DFT results

Crystal & Space group & Case & Method & Remark & Result \\
\hline
SnP & I4mm & - & LAK & not checked against measurements & spin-summed Fermi surface area 23.9 Å⁻²; ⟨v_F⟩ 14.3 ×10⁵ m/s; electronic density of states at the Fermi energy, N(E_F) 0.238 states/(eV atom) \\
the reaction Ru(CH2C(CH)CH2)* → Ru* + CH2C(CH)CH2* on Ru/Si-terminated CsCl-type RuSi(110) & - & - & r2SCAN+rVV10//rev-vdW-DF2 & the same calculation in rev-vdW-DF2 missed its lab check & energy barrier for the surface reaction from the adsorbed initial state 1.41 eV \\
bare tungsten(110) & - & reaction MoF6 → MoF5* + F* at a full inhibitor layer of acetic acid (bound by AcOH → C2H3O2* + ½ H2; 7.4 per nm²), less one molecule per cell,, surface cell area 1.48 nm², p = 10 Pa & transition-state theory on r2SCAN+rVV10 & not checked against measurements; a product has no bond to the surface, and might desorb; each molecule is taken to wait as the bound ion; with estimated vibrations & log10 of the rate constant of the reverse reaction in s⁻¹ at 400 °C 2.7 \\
neutral Si–N hydrolysis of Si(NH2)2F-NHSiH3 (Si3N4 cluster model) in water & - & +6 explicit H2O, pure H2O, associative & LC-ωPBE-D3(BJ)/SMD//B3LYP-D4 & this method missed its lab check; the change with temperature is unreliable; ωB97M-V's Si-N barriers are far below those from measured etch rates & log10 of the reaction rate per bond in 1/s from the Eyring equation for pure water at 80 °C 3.4; log10 of the reaction rate per bond in 1/s from the Eyring equation for pure water at 160 °C 3.1 \\
gaseous VO(OMe) & - & name: methoxooxovanadium & r2SCAN-D4//ωB97X-D3(BJ) & the singlet is spin-contaminated, so the true gap is probably about twice this & singlet–triplet electronic energy gap (E_S − E_T) 0.19 eV \\
beta-silicon nitride & P63/m & point defect Y_Si, μ_tot(q = -2) = 1 μB, μ_tot(q = -3) = 0 μB, q = -2 in a metastable atomic configuration & DFT-r2SCAN & one charge is never the lowest (negative U) & ΔQ (-2/-3) 3.87 amu^½ Å; largest atom displacement on changing charge state, -2/-3 0.54 Å \\
Si(111) covered by 1 ML F (one per top Si atom) & - & etch step (*Si)3Si• + COF2(g) → (*Si)3SiF + COF(g) (the dangling bond taking F from COF2), periodic surface cell, 1.15 nm² in area & transition-state theory on rev-vdW-DF2//r2SCAN+rVV10 & r2SCAN+rVV10 missed its lab check on barriers; semilocal DFT tends to lower or remove radicals' barriers & log10 r (r in s⁻¹ per free site) from the gas phase at 1 Torr, 25 °C -9.5; log10 r (r in s⁻¹ per free site) from the gas phase at 1 Torr, 250 °C -4.0; log10 r (r in s⁻¹ per free site) from the gas phase at 1 Torr, 600 °C -0.9; log10 of the rate constant (s⁻¹) from the adsorbed state at 25 °C -2.3; log10 of the rate constant (s⁻¹) from the adsorbed state at 250 °C 4.3 \\
free-standing (001) slab of polar orthorhombic (Pca21) HfO2 with 6 cation layers & - & polar axis c, with 1 × (3 O replaced by 2 N) on each face per 26 Å² cell, faces named by its polarization as cut & LDA on r2SCAN+rVV10 geometries & not checked against measurements; the film left that phase as it relaxed, and what it became depends on the search & slab excess energy over the bulk crystal and isolated NH3 and H2O at 0 K, divided by the combined area of both faces 5.159 J/m^2; relative energy (references: monoclinic P21/c bulk, free NH3 and free H2O, 0 K) 1454.8 meV per cation; difference in vacuum energy level, positively poled face minus negatively poled face 1.30 eV \\
the gas-phase dissociative electron attachment e⁻ + triaz → CH3CHNNNCH(CH3)2⁻ + CH3 & - & parent molecule: the neutral radical of the 1,3-diisopropyltriazenido ligand & PBE0-D3(BJ)//ωB97X-D3(BJ) & not checked against measurements & thermochemical onset at 0 K 1.08 eV \\
tetragonal (P42/nmc) HfO2 with Al on 12.5% of the cation sites and compensating vacancies on 3.12% of the O sites, with the dopants clustered on neighbouring sites & - & no applied stress or strain, modeled with a Hf28Al4O62 cell & DFT-r2SCAN & not checked against measurements; the tetragonal cell is distorted, and is tetragonal only on average & smallest pseudocubic lattice constant 5.029 Å; median of the three pseudocubic lattice parameters 5.048 Å; longest cell edge in the pseudocubic setting 5.221 Å \\
ordered In0.75Al0.25As & P-43m & point defect Sb_In, ordered alloy, elemental reference states for all atomic chemical potentials & r2SCAN+rVV10 with HSE06 band edges & not checked against measurements & defect formation energy with E_F halfway between the VBM and CBM 1.68 eV; q minimizing the formation energy E_f(q) at E_F = E_g/2 above the VBM 2 e \\
gas-phase dissociative electron attachment e⁻ + SiH3(nBu) → SiH2(nBu)⁻ + H & - & - & CCSD(T)//ωB97X-D3(BJ) & not checked against measurements & thermochemical onset at 0 K 2.67 eV \\
InGaZnO4 & P2/m & vacancy of In next to a vacancy of O, with its cations ordered, on the In site with 6 O neighbours at a mean 2.19 Å and the O site with 3 In + 1 Zn neighbours at a mean 2.12 Å, net spin 1 μB at charge 0 and 0 μB at charge -1 & DFT-HSE06 & from an extrapolated curve; such values missed their lab check & E(q = 0, R_eq of q = -1) − E(q = 0, R_eq of q = 0) 1.04 eV; HR factor, q = 0, starting at the q = -1 geometry 32 \\
polar orthorhombic (Pca21) Hf0.5Zr0.5O2 with Si on 3.12% of the cation sites & - & stress-free, one quasi-random Zr16Hf15SiO64 cell & DFT-r2SCAN & - & mean static dielectric constant at fixed strain 23.9; static relative permittivity ε_r along the long axis a at constant strain 20.7; static dielectric tensor component ε_22 at constant strain 25.5; static k value along the polar c axis at fixed strain 25.4 \\
electron-induced dipolar dissociation of gaseous GeOF into O⁻ and GeF⁺ & - & - & r2SCAN-D4//ωB97X-D3(BJ) & not checked against measurements & thermochemical onset at 0 K 10.42 eV \\
CH2NH adsorbed on Si-terminated C54-TiSi2(111) & - & - & rev-vdW-DF2 & - & d_N–H of the adsorbed species 1.02 Å \\
gas-phase reaction HfCpCl3 + Si(O)(OSiH3)2 → Hf(OSi(OSiH3)2(cyclo[CHCHCHCHCH]))Cl3 & - & second reactant: a molecular model of a silanone, which is an Si=O; surface modeled: silica & ωB97X-D3(BJ) & the new group bends back onto the metal, which a surface may not allow & separation in the product of the hafnium and carbon atoms whose bond was cleaved 3.05 Å; BO_Mayer(Hf–C) of the broken bond in the product 0.29; new Hf–O bond length in the product 1.93 Å; MBO(Hf–O) for the new bond in the product 1.05; new Si–C bond length in the product 1.88 Å; MBO(Si–C) for the new bond in the product 0.95 \\
gaseous TiCl3(OMe) & - & name: trichloro(methoxo)titanium & ωB97M-V//ωB97X-D3(BJ) & - & Cl 3p AO contribution to the ionized MO (vertical ionization) 100 %; RMS radius of the vertically ionized orbital 2.3 Å \\
gaseous NbOCl⁻ & - & quartet, anion of: chlorooxoniobium & r2SCAN-D4//ωB97X-D3(BJ) & the doublet is spin-contaminated, so the true gap may differ much & relative electronic energy of the doublet state (quartet = 0) 0.35 eV \\
clean Mo(110) surface versus an a-SiO2 surface with 4.1 OH groups per nm² & - & initial uptake of MoOF4 after the inhibitor aniline (100 Pa; a layer with a one-molecule gap in each cell wherever it stays), at 10 Pa precursor & transition-state theory on optB88-vdW//r2SCAN+rVV10 (no better than guessing on published processes) & r2SCAN+rVV10 missed its lab check on sticking probabilities; first steps on ideal surfaces, not a film's selectivity; one patch of a glass that a learned potential made; the slab has a lower form; this approach missed its lab check on selectivity; uptake on Mo(110) may be too high & log10 of the uptake selectivity for Mo(110) over SiO2 (ratio of rates) at 250 °C 0.1; log10 of the uptake selectivity for Mo(110) over SiO2 (ratio of rates) at 400 °C 0.8; log10 of the uptake selectivity for Mo(110) over SiO2 (ratio of rates) at 550 °C 1.5 \\
monoclinic (P21/c) HfO2 with Sc on 12.5% of cation sites and F on 6.25% of anion sites & - & zero external stress, random alloy modelled by one Hf28Sc4O60F4 SQS & DFT-HSE06 & not checked against measurements & calculated bandgap (counting any defect levels) 5.85 eV \\
pristine (100) surface of TiN & - & reaction Ru(tmm)(CO)3 → Ru(tmm)(CO)2* + CO* (Ru(tmm)(CO)3 = tricarbonyl(trimethylenemethane)ruthenium) at a full inhibitor layer of HCOOH (bound by HCOOH → CHO2* + ½ H2; 5.6 per nm²), 1.78 nm² of surface per supercell & r2SCAN+rVV10 & not checked against measurements; a product has no bond to the surface, and might desorb & energy change of reaction from isolated reactants to adsorbed products 1.26 eV \\
bixbyite scandium oxide & - & point defect Al_Sc, charge 0, on the Sc site with 6 O at 2.12 Å, atom: O with 1 Al at 1.97 Å and 3 Sc at 2.10 to 2.16 Å, 2.0 Å from the defect & HSE06 ΔSCF on r2SCAN geometries & such values missed their lab check & O 1s core-level shift relative to the perfect crystal -0.03 eV \\
HfO2:Ti (3.12 cat%) in the monoclinic P21/c phase & - & zero external stress, random alloy modelled by one Hf31TiO64 SQS & HSE06 on r2SCAN+rVV10 geometries & not checked against measurements & highest occupied electronic level measured from that of the polar Pca2_1 structure, with energies lined up at the anions 0.05 eV; conduction-band offset relative to the polar Pca21 phase (anion-aligned) 0.00 eV \\
β1-trinickel silicide & - & - & DFT-r2SCAN & not checked against measurements & electron-phonon coupling constant λ 0.121; electron–phonon transport coupling parameter 0.145; ω_log 18.5 meV \\
hexagonal wurtzite GaN having Zn on 18.8% of its cation sites and compensating vacancies on 6.25% of its N sites & - & zero external stress, random alloy modelled by one Ga39Zn9N45 SQS & DFT (LDA) & not checked against measurements; the gap is narrow, which makes responses unsure & low-frequency dielectric constant for E ⊥ c, clamped cell 10.07; low-frequency dielectric constant for E ∥ c, clamped cell 11.23 \\
dissociation of adsorbed Mo(N(CH3)2)4 into adsorbed Mo(N(CH3)2)3 and N(CH3)2 on Si-terminated Mo3Si(110) & - & - & harmonic transition-state theory on RPBE//rev-vdW-DF2 & an adsorbed state has a lower form, perhaps behind a barrier; no saddle was found on the path & log10 of the forward rate constant in s⁻¹ at 200 °C 7.7; log10 of the forward rate constant in s⁻¹ at 300 °C 8.7; log10 of the forward rate constant in s⁻¹ at 400 °C 9.5 \\
hydroxylated monoclinic ZrO2(001) with 7.5 bridging OH/nm² & - & reaction O-HfCl3* + H2O → O-HfCl2(OH)* + HCl (co-reactant's ligand exchange; following O-H* + HfCl4 → O-HfCl3* + HCl; the grafted Hf is bonded to two O and one OH of the surface), slab model with a 1.07 nm² lateral cell & r2SCAN+rVV10 & other bonds change too & length of the newly formed Hf-O bond in the product 2.03 Å; length of the newly formed H-O bond in the product 0.97 Å \\
fcc Rh(111) / 7 atomic planes of Ta-terminated rock-salt TaN(111) / fcc Cu(111) junction & - & layers named in order from the bottom, domain matching 12:9:13 in surface cells, strain within 1.2%, close-packed rows offset in azimuth by 30° then 14° relative to the preceding layer & DFT-r2SCAN & this method missed its lab check; an idealized interface; a layer is distorted or partly rebuilt; it has moments that may be an artifact; a lower structure may exist & W_ad of the Rh(bottom)/TaN interface 5.90 J/m^2; thermodynamic work of adhesion, upper copper on TaN 4.01 J/m^2 \\
gaseous BiMe & - & name: methylbismuth & ωB97X-D3(BJ) & - & zero-point vibrational energy (ZPVE) 0.960 eV; minimum harmonic frequency ω_min 499 cm⁻¹; largest harmonic wavenumber 3170 cm⁻¹ \\
amorphous InGaZnO_x (In/Ga/Zn molar ratio 5/1/6) & - & O atom (bonded to 1 In, 1 Ga and 2 Zn; 3.04 Å from the defect) at an O vacancy (charge +2; the missing O was bonded to 3 In and 1 Zn; nearest metals In at 2.4 Å, In at 2.5 Å, Zn at 2.7 Å, In at 2.9 Å and Zn at 3.1 Å) & LAK on r2SCAN geometries & such values missed their lab check; a learned potential made the glass & ¹⁷O QCC (C_Q) 4.11 MHz \\
an O vacancy in a stack of amorphous SiO2 between Ru(0001) electrodes with 1.1 more O per nm² & - & 8.0 Å from the electrode's outer plane at interface 2, in the amorphous SiO2, at a site bonded to 2 Si, 10.5×10¹³ per cm² & DFT-r2SCAN & one site in one model; not checked against measurements & defect formation energy, E_F set by the metal electrode, μ from the total energy of the O2 molecule 5.71 eV; oxygen scavenging energy of this site, with the O ending as an interstitial in the electrode interior (negative = favorable) 6.65 eV; energy cost of taking O from this site to the nearer interface (negative = energy gain) 2.69 eV \\